DFT results

LDA gives Ga3AsSb2 (I-4m2) (on the lattice of In3AsSb2) a bulk modulus of 19 GPa. PET-OMat-S (machine-learned potential) predicts that tetragonal LiBeAs (P4/nmm, no. 129) has a bulk modulus of 60 GPa. r2SCAN predicts that cubic TiGe (F4̄3m, no. 216) (same cell size and shape as PbGe) has a bulk modulus of 18 GPa. PBEsol predicts that zinc blende aluminum antimonide (same cell size and shape as GaSb) has a bulk modulus of 58 GPa. Experimentally, unstrained AlSb (zincblende, F-43m) has a bulk modulus of 58 GPa.